DFT-PBEsol predicts that PdNiGe2 (space group Pmn21) (+1.5% uniaxial strain along [001]) has a lattice constant a of 3.427 Å, a b-axis length of 5.603 Å, a c-axis length of 6.080 Å, a mass density of 8.828 g/cc, a nearest-neighbor distance averaged over all atoms of 2.408 Å and a shortest bond length from Ni to its first coordination sphere of 2.414 Å.
PBE0@PBE gives GaAlN2 (space group P4/mmm, #123) (+1.6% biaxial strain parallel to (001)) a theoretical VBM–CBM gap of 2.99 eV.
MACE-MPA-0 (machine-learned potential) predicts that 3R-calcium disilicide has a formation energy per atom of -0.41 eV atom⁻¹. In experiments on CaSi2 (C12, R-3m), the formation enthalpy is -151 kJ/mol, or -0.522 eV/atom (298 K).
HSE06@PBE gives SiGeO4 (space group P21/c) (+1.5% biaxial strain in the (001) plane) a theoretical minimum direct band gap of 4.864 eV.
DFT (LDA) gives Fe4Ni (space group Fmmm) (-1% biaxial strain in the (001) plane) a theoretical VBM–CBM gap of 0.00 eV.
HSE06@PBE predicts that RbCdGeAs2 (space group P-1, #2) ([100] axis strained by -3.6%, remaining dimensions unchanged) has a theoretical VBM–CBM gap of 1.23 eV.
DFT-PBEsol gives Cs2AuCuO2 (space group C2/m, #12) a hole conductivity effective mass (directional harmonic mean) of 0.541 mₑ, a GH of 6.15 GPa, an aggregate Young's modulus Y (VRH) of 16.71 GPa, a ν_VRH of 0.358 and a vL (polycrystal) of 2.222 km s⁻¹.
DFT-r2SCAN gives CeCuGeH (space group P-3m1, #164) a cell volume per atom of 15.5 Å^3/atom.
DFT-PBEsol gives Ga2AlP2As (space group I-4m2, #119) (fixed In2AlP2As cell) a GH of 39.75 GPa, an aggregate Young's modulus Y (VRH) of 88.21 GPa, an elastic modulus C11 of 95.49 GPa, an elastic modulus C12 of 1.25 GPa and an elastic modulus C13 of 16.62 GPa.
PBEsol0 predicts that GeS2 (germanium(IV) sulfide) (space group Ibam, #72) (fixed SiS2 cell) has a theoretical VBM–CBM gap of 3.38 eV. Measurements on unstrained GeS2 (amorphous, glass) find an optical gap of 3.2 eV (approximate).
CHGNet 0.3.0 (machine-learned potential) gives PbRu2TiO6 (space group R3, #146) an elastic modulus C44 of 20.85 GPa, a ν_VRH of 0.423, a vL (polycrystal) of 4.763 km s⁻¹, a shear sound speed (polycrystalline) of 1.741 km s⁻¹ and an elastic Debye temperature θD of 256.4 K.
PBE0 gives GeSiN2O (space group Cc, #9) (at p = 6 GPa) a theoretical VBM–CBM gap of 6.12 eV.